Calculated properties

| crystal | space group | case | functional | remark | result |
|---|---|---|---|---|---|
| NaSnN | P63mc | - | GGA-PBEsol | - | K_0 58 GPa |
| trigonal Ga3AlP3Sb | P3m1 | (10-10)-plane biaxial strain: -3% | PET-OMAD-S+D3(BJ) (machine-learned potential) | - | E(ε) − E(0) 16.67 meV/atom; average in-plane stress (tensile positive) -4.187 GPa |
| hexagonal Hf3Pt | P6_3/mmc | - | DFT-LDA | - | V/N 19 Å³ per atom |
| Mn3ISn2N | R3m | - | SevenNet-l3i5 (machine-learned potential) | doubtful: it relaxed to a cell whose proportions differ from the given one's by over 8% | softest optical mode frequency at q = 0 (negative if unstable) 77.30 1/cm |
| rhombohedral YAlO3 | R-3c | (0001)-plane biaxial strain: +2.25% | r²SCAN | - | computed band gap 5.4 eV |
| hexagonal MoWS2Te2 | P-6m2 | (0001)-plane biaxial strain: -1.5% | PBE+D3(BJ) | - | E(ε) − E(0) 7.045 meV/atom; average in-plane stress (tensile positive) -3.666 GPa |
| Cu2WS4 | - | sheet, +4% biaxial strain in its plane | r²SCAN | - | nearest-neighbor distance averaged over all atoms 2.269 Å; thickness excluding van der Waals radii 2.494 Å; minimum first-shell distance around W 2.234 Å; longest W bond length in the first coordination shell 2.234 Å |
| ScBN2 | C2/m | -2.4% biaxial strain in the (001) plane | GGA-PBE | - | lattice parameter along the a axis 10.94 Å; b 2.638 Å; c 5.670 Å; volumetric mass density 3.774 g/cc; nearest-neighbor distance averaged over all atoms 1.634 Å; minimum first-shell distance around N 1.415 Å |